Simulation summary

According to hybrid DFT (HSE06), neutral W on the Pt site (W_Pt) in WCoPt [Imm2] (supercell size: 27 atoms, reference: pure elements) (remark: doubtful: it includes the strain energy of another functional's geometry) has a defect formation enthalpy ΔHf of 1.5 eV.
According to hybrid DFT (HSE06), neutral Ag on the Cu site (Ag_Cu) (site 2 of 3) in AgCu7 [Cmmm] (32-atom supercell, Cu-rich conditions) (remark: doubtful: it includes the strain energy of another functional's geometry) has a defect formation enthalpy ΔHf of 0.1 eV.
At the DFT (r2SCAN) level, a neutral Sb-on-Bi antisite (site 1 of 3) in Bi5Sb7 [Cm] (36-atom cell, Bi-rich) shows a defect formation enthalpy ΔHf of 0.1 eV.
At the rVV10 level, a neutral Hf vacancy in HfZrAl4 [F-43m] (24-atom cell, from the pure elements) (remark: doubtful: it includes the strain energy of another functional's geometry) shows a defect formation enthalpy ΔHf of 2.5 eV.
At the SCAN level, a neutral Pd-on-Ag antisite in V2PdAgS4 [P-3m1] (32-atom cell, from the pure elements) (remark: doubtful: it includes the strain energy of another functional's geometry) shows a defect formation enthalpy ΔHf of -0.2 eV.
At the DFT-PBEsol level, a neutral Si-on-Ni antisite in V2CoNiSi2 [R-3m] (24-atom cell, from the pure elements) shows a defect formation enthalpy ΔHf of -0.6 eV.
According to PET-OMat-S+D3(BJ) (machine-learned potential), a neutral interstitial Cu atom (Cu_i) in BeZnS2 [Pna2_1] (supercell size: 32 atoms, reference: pure elements) has a defect formation enthalpy ΔHf of 2.6 eV.
At the hybrid DFT (HSE06) level, neutral Al on the Ag site (Al_Ag) (site 2 of 2) in Ag3ZnAl6 [P-3m1] (supercell size: 40 atoms, reference: pure elements) (remark: doubtful: it includes the strain energy of another functional's geometry) shows a defect formation enthalpy ΔHf of 0.5 eV.